Computed values

Task: estimate the mBEEF result for the CrNi4 (101) surface (I4/m) (8.7 Å thick film).
Answer: E_vac − E_F 4.65 eV

Q: What does DFT-r2SCAN give for S substituting for C (site 1 of 2) in V4GaC3 (P63/mmc) (16.7% S)?
A: The unit-cell parameter a is 2.960 Å, the cell parameter along the c axis is 23.12 Å, the average distance from the dopant site to its 6 nearest neighbors is 2.478 Å and the atomic volume change ΔΩ/Ω_0 is 6.096 %.

Task: estimate the mBEEF result for a 2D sheet of WMo2SnS8 (Pm) (2 monolayers).
Answer: valence band maximum below the vacuum level 6.12 eV

Task: estimate the DFT-r2SCAN result for Nb6Mo5Pt (Immm).
Answer: unit-cell parameter a 4.550 Å, length of lattice vector b 6.433 Å, cell parameter along the c axis 13.65 Å, D_calc 10.24 g cm⁻³, mean nearest-neighbour distance 2.769 Å and minimum interatomic distance 2.756 Å